WC predicts that WC-type molybdenum monocarbide has a calculated band gap of 0.0 eV. When MoC (phase not stated) is measured, the band gap is 0 eV (a metal, no gap). hybrid DFT (HSE06) gives GeHfO₃ (space group R3m) an elastic constant C33 of 138.0 GPa, an elastic constant C44 of 46.17 GPa, a ν_VRH of 0.326, a longitudinal sound velocity v_l (polycrystalline) of 5.341 km s⁻¹, a transverse wave speed c_T in a polycrystalline solid of 2.712 km s⁻¹ and a Debye temperature from elastic wave velocities of 376.1 K. DFT-PBEsol gives intermetallic Ti₄WCu₃ (space group P4/mmm) (-3% isotropic strain within the (100) plane) a density of electronic states g(E) within roughly 0.2 eV on either side of the Fermi level of 1.136 states/eV per atom, a spin polarization around the Fermi energy of 1.39 %, a maximum spin magnetic moment on a single atom of 0.426 Bohr magnetons, a strain-induced change in total energy of 12.44 meV atom⁻¹ and a mean in-plane stress σ_∥ (positive = tensile) of -3.755 GPa. SevenNet-l3i5 (machine-learned potential) predicts that Rb₂CaSe₂O₈ (space group R3̄m) (in the unit cell of Rb₂PbSe₂O₈) has a B_0 of 24 GPa. DFT-PBEsol predicts that Nb2PtCo3 (space group R-3m) (+2% uniaxial strain along [1-100]) has a density of electronic states g(E) within roughly 0.2 eV on either side of the Fermi level of 1.531 states/eV per atom, a strain-induced change in total energy of 5.200 meV atom⁻¹ and a uniaxial stress (tension positive) of 6.235 GPa. DFT (LDA) gives ordered Hf₀.₂Zr₀.₈N (space group I4/mmm) (+1.2% isotropic strain within the (001) plane) a cell volume per atom of 12 Å3/atom. PET-OMat-S (machine-learned potential) predicts that intermetallic MnAg₂ (space group C2/m) (+0.5% isotropic strain within the (010) plane) has a strain-induced change in total energy of 0.172 meV atom⁻¹ and a mean in-plane stress σ_∥ (positive = tensile) of 0.332 GPa. DFT (r2SCAN) predicts that lead magnesium selenide (PbMgSe₂) (space group Pmc2₁) (in the unit cell of PbCdSe₂) has a calculated E_g (direct) of 2.371 eV. DFT-PBEsol predicts that Cu2AlBSe4 (space group I-4) has an elastic constant C13 of 69.78 GPa, an elastic constant C33 of 121.4 GPa, an elastic constant C44 of 49.66 GPa, a ν_VRH of 0.306, a longitudinal sound velocity v_l (polycrystalline) of 5.078 km s⁻¹ and a transverse wave speed c_T in a polycrystalline solid of 2.684 km s⁻¹. hybrid DFT (HSE06) gives rubidium mercury gallium telluride (RbHg₂GaTe₄) (space group I222) a calculated band gap of 1.9 eV. GLLB-SC predicts that delafossite YCuO₂ (space group R3̄m) has a calculated band gap of 4.8 eV. In the lab, YCuO2 (phase not stated) shows an optical gap of 3.5 eV. PBEsol+SOC gives Ba2UZnO6 (space group Fm-3m) (+4.5% biaxial strain in the (001) plane) a strain-induced change in total energy of 24.43 meV atom⁻¹ and a mean in-plane stress σ_∥ (positive = tensile) of 5.402 GPa. HSE06+D3 gives CFC-12 (space group Fdd2) (under 3 GPa) a largest Cl–ligand distance in the first coordination shell of 1.729 angstrom and a dilatation ΔV/V of -20.40 %. DFT-PBEsol predicts that intermetallic Ca₃Ga₄Al₂ (space group C2/m) has a cell volume per atom of 21 Å3/atom. hybrid DFT (HSE06) gives Cu₂ZnGeTe₄ (space group Fmm2) a calculated band gap of 0.4 eV. DFT (r2SCAN) gives tungsten lead oxide (WPbO₄) (space group P2₁3) (in the unit cell of WSnO₄) a calculated E_g (direct) of 4.848 eV. Experimentally, unstrained WPbO4 (scheelite, I41/a) has a band gap of 3.9 eV.